Cu_Al-V_Al pair in Cu₃Al (Pmmn, #59) (with the a axis shorter than b) was studied in PBEsol + transition-state theory with r2SCAN vibrations (remark: the same calculation in r2SCAN missed its lab check on diffusion in compounds; its lowest form is Cu vacancy plus 2 × Cu on Al's site), where its lg D of the migrating defect in the [010] direction (b axis), D in cm² s⁻¹, 300 °C equals -11.7.

the clean (110) surface of tantalum with adsorbed N,N-dimethyltrimethylsilylamine (coverage 0.81 per nm², intact) was studied in r2SCAN+rVV10, where its Bader charge on the adsorbate (net, positive for electron loss) equals -0.16 e and its work function shift upon adsorption equals -1.49 eV.

Within RPBE//rev-vdW-DF2, the reaction SiBrCl* → SiBr* + Cl* on Si/Ti-terminated C54-TiSi2(131) (axes a < b < c) (remark: the top lies below the separated reactants or products) is found to have an energy barrier for the surface reaction from the adsorbed initial state of 0.01 eV.

an additional ruthenium atom in the amorphous La₂Si₂O₇ matrix (charge +2, mean over cells) was studied in PBEsol on r2SCAN geometries (remark: not checked against measurements; a learned potential made the glass), where its migration energy barrier to a distance of 10 Å, referenced to the lowest site equals 2.65 eV.

The etch step *WO2 + *Cl → WO2Cl(g) (the W is an adatom, and takes Cl from the terrace) on W(110) + 3.5 Cl nm⁻² (terrace) (1.13 nm² cell) was studied in rev-vdW-DF2//r2SCAN+rVV10 (remark: not checked against measurements; a higher saddle may lie on the way), where its activation energy Ea equals 0.89 eV and its ETS − E_products(ads) equals 0.41 eV.

Within optB88-vdW on rev-vdW-DF2 geometries, an ordered monolayer of the sulfonic acid C8H18O3S (R-SO3H → RSO3* + H*, R = octyl, H* on a surface anion) on pristine Cu₂O(111) (3.23 molecules per nm², 1 per cell) (remark: not checked against measurements; a non-stoichiometric surface may be more stable; includes a rearrangement of the surface) is found to have a SAM formation energy per molecule vs the unfunctionalized surface and gas-phase precursor (negative if exothermic) of -3.07 eV.

Co on Hf's site in monoclinic HfO2 (P21/c) was studied in r2SCAN with HSE06 band edges (remark: such peaks were too low in GaN; this method missed its lab check on levels), where its emission peak energy for radiative electron capture in charge state -1 equals 2.44 eV.

The reaction [C8H20NSi]* + HfCp(NMe2)3 → NMe2* + [C8H20NSi]Hf(C5H5)(NMe2)2* (HfCp(NMe2)3 = (cyclopentadienyl)tris(dimethylamido)hafnium) at a full inhibitor layer of butyl(dimethylamino)dimethylsilane (bound by SiMe2(nBu)(NMe2) → SiC8H20N* + ½ H2; 1.3 per nm²) on bare Cu(111) (1.48 nm² cell, gas at 10 Pa) was studied in transition-state theory on r2SCAN+rVV10 (remark: not checked against measurements; a structure isn't fully relaxed; from a constrained structure, not a true saddle; the final products' energy is unknown; with estimated vibrations), where its log10 of net reaction events per site per second at 150 °C, disregarding competing reactions equals -24.8, its log10 of net reaction events per site per second at 250 °C, disregarding competing reactions equals -20.6 and its log10 of net reaction events per site per second at 350 °C, disregarding competing reactions equals -17.7.

a free pair of neutral fluorine and yttrium atoms (lowest electronic state found, head-on collision, by centre-of-mass energy) was studied in scalar-relativistic PBE0 (remark: not checked against measurements), where its distance of closest approach at 1000 eV equals 0.4466 Å and its distance of closest approach at 3000 eV equals 0.2917 Å.

Within ωB97M-V//r2SCAN+rVV10, AlMe2Cl adsorbed on fluorinated α-Al2O3(0001), with 15.3 bridging F per nm² (coverage 0.73 per nm², intact) (remark: not checked against measurements) is found to have an E_ads (vs. ½ [AlMe2Cl]2) of 0.24 eV.

The reaction Si-CH3 + H2 → Si-H + CH4 of one molecule with one Si-CH3 bond in methylated silica glass (SiCOH) with equal numbers of methyl groups and Si atoms (simulation cell Si₂₂C₂₂O₃₃H₆₆) (at one 1.84 Å bond picked as typical, with the attacked Si bonded to 3 O and 1 C, and the leaving C to 3 H and 1 Si at angles of 110°, 111° and 113° to the bond, with the molecule beside it, before it reacts) was studied in r2SCAN+rVV10 (remark: the glass is a bond-switching model), where its Si(attacked)–C(leaving) distance equals 1.84 Å, its r(Si_attacked–H_mol) for the molecule's attacking atom equals 3.74 Å, its distance between the molecule's attacking and transferred hydrogen atoms equals 0.74 Å and its internuclear distance r from the migrating H to the leaving-group C equals 3.32 Å.

thermal ALD of CoSi on Co/Si-terminated CoSi(100) from CoCp(CO)2, then SiH2I2 (doses: 10 Pa for 2 s then 100 Pa for 10 s, with 5 s purges) was studied in a mean-field microkinetic model on r2SCAN+rVV10//rev-vdW-DF2 (worse than guessing on published processes) (remark: this model missed its lab check; growth from the precursor alone may be false; the model has no sink for the precursor's carbon, so any that stays limits growth; some by-products' volatility is assumed; the slab's lower magnetic state isn't used; no growth of CoSi, with solid SiC favoured; that may be false, as this functional puts deposition too far uphill), where its net Co GPC at 400 °C equals 0.083 atoms/nm² and its net Si GPC at 400 °C equals 0.17 atoms/nm².